Simulation summary

r2SCAN+rVV10 gives K3UV2Se6 [C2/m] a mean Bader basin volume (K) of 20.8 Å³, a mean Bader basin volume (U) of 20.4 Å³, a mean Bader basin volume (V) of 12.0 Å³ and a mean Bader basin volume (Se) of 32.8 Å³.
r2SCAN+rVV10 predicts that AuBr₆SbTl₂ [P1, no. 1] has a mean Bader basin volume (Tl) of 33.0 Å³, a mean Bader basin volume (Au) of 26.2 Å³, a mean Bader basin volume (Sb) of 20.6 Å³ and a mean Bader basin volume (Br) of 36.0 Å³.
r2SCAN+rVV10 gives C₁₇H₁₂Cl₂N₂O₂S₂ [P-1, no. 2] a mean Bader basin volume (C) of 9.9 Å³, a mean Bader basin volume (H) of 6.0 Å³, a mean Bader basin volume (O) of 15.3 Å³, a mean Bader basin volume (N) of 13.9 Å³, a mean Bader basin volume (S) of 26.5 Å³ and a mean Bader basin volume (Cl) of 29.1 Å³.
r2SCAN predicts that InLa₃Mg₃Pd₂ [P-62m, no. 189] has a mean Bader basin volume (La) of 25.4 Å³, a mean Bader basin volume (Mg) of 9.6 Å³, a mean Bader basin volume (Pd) of 36.9 Å³ and a mean Bader basin volume (In) of 48.3 Å³.
r2SCAN gives Ca₃Ge₂PdSn₃ [P-62m, no. 189] a mean Bader basin volume (Ca) of 14.5 Å³, a mean Bader basin volume (Pd) of 23.3 Å³, a mean Bader basin volume (Sn) of 28.0 Å³ and a mean Bader basin volume (Ge) of 31.3 Å³.
r2SCAN gives HfMg₃Pt₂ [Pmc2₁, no. 26] a mean Bader basin volume (Mg) of 6.3 Å³, a mean Bader basin volume (Hf) of 15.2 Å³ and a mean Bader basin volume (Pt) of 38.4 Å³.
r2SCAN predicts that Pb4Hf2Nb2O13 [P1] has a mean Bader basin volume (Pb) of 22.8 Å³, a mean Bader basin volume (Hf) of 9.9 Å³, a mean Bader basin volume (Nb) of 9.1 Å³ and a mean Bader basin volume (O) of 13.9 Å³.
r2SCAN+rVV10 predicts that TlAuCl5 [P-1] has a mean Bader basin volume (Tl) of 25.7 Å³, a mean Bader basin volume (Au) of 20.3 Å³ and a mean Bader basin volume (Cl) of 29.3 Å³.